* Sr2ThF8 (space group I4/mmm): PBE0 average volume per atom 17.8 Å3/atom
* NaCuSnS3 (space group Cmcm): r2SCAN+rVV10 bulk modulus B0 43 GPa
* BrClO4 (space group P21): HSE06+D3 average volume per atom 18.0 Å3/atom
* ZnAlPSe (space group Pmn21): DFT (r2SCAN) average volume per atom 21.5 Å3/atom
* ilmenite sodium bismuthate(V) (space group R-3): an optimally tuned hybrid with spin-orbit coupling calculated energy gap 3.17 eV; vs experiment: band gap 2.53 eV
* K3Cu3As2 (space group R-3m): r2SCAN+rVV10 formation enthalpy -0.38 eV per atom
* potassium bismuthate (space group R-3): DFT (PBE) formation enthalpy -1.17 eV per atom
* Lu2Rh3Ge (space group Cmcm): DFT (r2SCAN) average volume per atom 17.1 Å3/atom
* SbBO3 (space group Pbcm): r2SCAN+rVV10 ρ 4.51 g/cm^3, cohesive energy per atom 5.50 eV per atom
* NiFe5O8 (space group Cm): r2SCAN+U average volume per atom 10.8 Å3/atom
* HfRu9 (space group Pmma): DFT (r2SCAN) formation enthalpy -0.06 eV per atom
* CaPdAs (space group P-6m2), no spin: DFT (r2SCAN) formation enthalpy -1.06 eV per atom
* Rb2TlAuS2 (space group C2): r2SCAN+rVV10 modulus of elasticity in shear 5 GPa, E 14 GPa
* Na2Cu2Mn2Cl11 (space group P-1): r2SCAN+U calculated energy gap 0.00 eV
* Na6MgSe4 (space group P63mc): DFT (r2SCAN) average volume per atom 25.1 Å3/atom
* YCo4B4 (space group P42/n): DFT (r2SCAN) largest atom-resolved magnetic moment 0.25 μB, magnetisation μ0M 0.00 T, abs(P(EF)) 0.0 %, energy gain of the FM state over the most stable alternative spin configuration -24 meV per magnetic atom
* LuCl3 (space group C2/m): DFT (r2SCAN) ρ 3.86 g/cm^3, formation energy with respect to competing phases -1152 meV per atom, cohesive energy per atom 4.62 eV per atom; vs experiment: density 4 g/cm³
* ScOsGe (space group P-62m): DFT (r2SCAN) average volume per atom 16.1 Å3/atom
* ordered RuGa0.5Al1.5 (space group C2): DFT (r2SCAN) calculated lowest direct bandgap 1.22 eV
* Ca3As2 (space group P-3m1): r2SCAN+rVV10 formation enthalpy -1.36 eV per atom
* Nb2BS MAX phase: DFT (PBE) formation enthalpy -0.91 eV per atom
* antifluorite sodium selenide (space group Fm-3m): hybrid DFT (HSE06) calculated energy gap 3.05 eV
* KSrMn2O5 (space group Pmc21): DFT (r2SCAN) average volume per atom 12.6 Å3/atom
* CeCoRuAs2 (space group Cmme): DFT (r2SCAN) modulus of elasticity in shear 66 GPa, E 165 GPa
* FeTiRuO6 (space group P21): r2SCAN+U ρ 5.25 g/cm^3, formation energy with respect to competing phases 19 meV per atom
* Li2ZnO2 (space group P-42m): r2SCANh average volume per atom 10.1 Å3/atom
* Ag7Cr2F9 (space group P-3): DFT (r2SCAN) ρ 6.39 g/cm^3, formation energy with respect to competing phases 73 meV per atom, cohesive energy per atom 3.67 eV per atom, density of states at the Fermi level 0.06 per eV per atom
* TlHgSbTe3 (space group Cmcm): hybrid DFT (HSE06) calculated energy gap 0.40 eV
* KB2F7 (space group P-421m): DFT (PBE) magnetization M 0.00 μ_B/atom
* CaPd2AuAs (space group P4/nmm): DFT (r2SCAN) average volume per atom 19.2 Å3/atom
* PdCrF6 (space group R-3): r2SCAN+U magnetization M 0.00 μ_B/atom
* Li2SrGe2 (space group I4/mmm): DFT (r2SCAN) ρ 3.75 g/cm^3, formation energy with respect to competing phases 29 meV per atom, cohesive energy per atom 3.05 eV per atom, density of states at the Fermi level 0.34 per eV per atom